According to r2SCAN, RuAl (space group No. 221) (under uniaxial tension along [100], all other stress components relaxed) has a transverse strain (perpendicular to the load and to [010], at 15% tensile strain) of -4.0 %, a transverse strain (perpendicular to the load and to [010], at 16.4% tensile strain) of -4.4 %, a transverse strain (perpendicular to the load and to [010], at 17.5% tensile strain) of -4.7 %, a transverse strain (perpendicular to the load and to [010], at 18.1% tensile strain) of -5.0 %, a transverse strain (perpendicular to the load and to [010], at 18.8% tensile strain) of -5.2 % and a transverse strain (perpendicular to the load and to [010], at 20% tensile strain) of -5.8 %.
According to transition-state theory on PBEsol with r2SCAN+rVV10's prefactor, an isolated Ir adatom on Cu(110) under 1.5% biaxial tensile strain (remark: not checked against measurements; the adatom is metastable, as it's lower once it enters or rearranges the surface) has a rate per path of hopping in the second easiest direction (25 °C) of 2.5e-28 s⁻¹, a rate per path of hopping in the second easiest direction (100 °C) of 2.6e-20 s⁻¹, a rate per path of hopping in the second easiest direction (250 °C) of 3.6e-11 s⁻¹ and a rate per path of hopping in the second easiest direction (400 °C) of 4.2e-06 s⁻¹.